* Cr3B2 (space group P4/mbm), (101) surface, 5.1 Å film: DFT-PBEsol (remark: doubtful) work function Φ 4.23 eV
* Ni₅Pd (space group P3̄m1, No. 164), (101̄0) surface plane, film thickness 6.6 Å: r²SCAN+rVV10 work function Φ 4.75 eV
* B2 CoZr, (110) surface plane, film thickness 13.3 Å: DFT-PBEsol (remark: not the ground state) work function Φ 3.83 eV
* CaZn2Al2 (space group P4/nmm), (110) surface, 8.3 Å film: hybrid DFT (HSE06) work function Φ 3.88 eV
* Au₃Rh₂Y₃ (space group P6̄2m, No. 189), (101̄0) surface plane, film thickness 6.2 Å: HISS work function Φ 3.48 eV
* Zr6N2O (space group Pnnm), (001) surface, 19.5 Å film: hybrid DFT (HSE06) work function Φ 2.90 eV
* RuSi₂Ti₂ (space group P4/mbm, No. 127), (100) surface plane, film thickness 12.3 Å: DFT (LDA) work function Φ 4.52 eV
* Ga₂PdRu, (110) thin film, around 9 angstroms thick, outermost gallium swapped out for aluminum: DFT-PBEsol work function Φ 4.89 eV
* BaCaCuO₃ (space group C2/m, No. 12), (100) surface plane, film thickness 12.4 Å: DFT (r2SCAN) (remark: doubtful) work function Φ 1.86 eV
* Ir₂MgSn₂ (space group P3̄m1, No. 164), (112̄0) surface plane, film thickness 8.9 Å: DFT-PBEsol work function Φ 4.38 eV
* MoNb₂Ti₄ (space group P1̄, No. 2), (001) surface plane, film thickness 6.0 Å: DFT-PBEsol work function Φ 3.95 eV
* Ag2CuAl4 (space group Imm2), (010) surface, 7.7 Å film: DFT (r2SCAN) (remark: doubtful: the cells may differ in a second way, such as a distortion that only some of them made, so their differences needn't come from the stated change) work function Φ 4.47 eV
* Ir₅MgSc₆ (space group Immm, No. 71), (001) surface plane, film thickness 6.9 Å: DFT-PBEsol work function Φ 3.88 eV
* NbW₄ (space group C2/m, No. 12), (100) surface plane, film thickness 19.4 Å: BEEF-vdW work function Φ 4.59 eV
* Nb2Mo3Si10 (space group Fmmm), (001) surface, 11.4 Å film: DFT-PBEsol work function Φ 3.83 eV
* Zn2Al7 (space group P-31m), (10-10) surface, 12.7 Å film: r²SCAN+D3(BJ) work function Φ 4.18 eV
* CaCu₃ (space group R3̄m, No. 166), (112̄0) surface plane, film thickness 4.1 Å: DFT-PBEsol work function Φ 4.01 eV
* RhAsP (space group P21/c), (001) surface, 11.0 Å film: r²SCAN+rVV10 work function Φ 5.02 eV
* Ba2Ca3Ag2 (space group C2/m), (001) surface, 8.8 Å film: DFT-PBEsol work function Φ 2.73 eV
* As₂FeRhSr (space group I4̄m2, No. 119), (100) surface plane, film thickness 7.9 Å: DFT (LDA) (remark: doubtful) work function Φ 3.81 eV
* BaZn₂ (space group Imma, No. 74), (110) surface plane, film thickness 6.3 Å: DFT-PBEsol work function Φ 2.73 eV
* CoCu₄Ni (space group P3m1, No. 156), (112̄0) surface plane, film thickness 5.0 Å: DFT (r2SCAN) work function Φ 4.43 eV
* Au₂Nb₃ (space group I4/mmm, No. 139), (110) surface plane, film thickness 4.8 Å: DFT (r2SCAN) work function Φ 4.44 eV
* Pd₈Pt (space group I4/mmm, No. 139), (001) surface plane, film thickness 3.9 Å: BEEF-vdW work function Φ 5.34 eV
* Al₂LaY (space group P4/mmm, No. 123), (110) surface plane, film thickness 20.6 Å: hybrid DFT (HSE06) work function Φ 3.04 eV
* Mg2Zn2Al, (100) film, about 13 Å thick (on the ordered crystal's own axes), with In for the outermost Mg: DFT-PBEsol work function Φ 4.27 eV
* MgN₂Ti (space group R3̄m, No. 166), (101̄0) surface plane, film thickness 5.2 Å: r²SCAN+D3(BJ) work function Φ 3.80 eV
* CaZn (space group R3̄m, No. 166), (112̄0) surface plane, film thickness 10.9 Å: DFT-PBEsol work function Φ 3.31 eV
* Hf₂In₃Mg (space group P4/mmm, No. 123), (110) surface plane, film thickness 8.8 Å: vdW-DF3-opt1 work function Φ 4.08 eV
* Mo₂NbW₃ (space group Imma, No. 74), (110) surface plane, film thickness 6.1 Å: r²SCAN+SOC work function Φ 3.95 eV
* Zr4IrPt (space group P4/mcc), (101) surface, 8.4 Å film: SG4 work function Φ 3.56 eV
* AgPd₈Zn₂ (space group C2/m, No. 12), (100) surface plane, film thickness 6.5 Å: r²SCAN+SOC work function Φ 4.72 eV